Computed values

Q: What does PBEsol give for PdNiCo2Fe [P-1, No. 2] (P-1 order with 80% unlike pairs)?
A: The volume is 11.5 Å³/atom.

Task: estimate the r2SCAN+SOC result for Nb8Sn3AuC4 [Imm2] (at 6 GPa).
Answer: volume 15.2 Å³/atom

Q: What does r2SCAN give for ordered Zr0.5Ti1.5CoNiGe2 [Pm, No. 6] (at 1.5 GPa)?
A: The volume is 14.0 Å³/atom.

Q: What does rev-vdW-DF2 give for ordered W0.25Mo0.75S0.5Se1.5 [P-6m2, No. 187]?
A: The volume is 19.8 Å³/atom.

Task: estimate the rVV10 result for C20H16Br4InS8Se8 [P-1, No. 2] (at 2 GPa).
Answer: volume 14.5 Å³/atom

Q: What does HSE06 give for V4N [Pm-3m, No. 221]?
A: The volume is 11.7 Å³/atom.

Q: What does LDA give for ordered GaSb0.25As0.75 [P63mc, No. 186]?
A: The volume is 23.6 Å³/atom.

Task: estimate the r2SCAN result for LiLu2NbO6 [P21/c] (-1.6% biaxial strain in the (010) plane).
Answer: volume 11.3 Å³/atom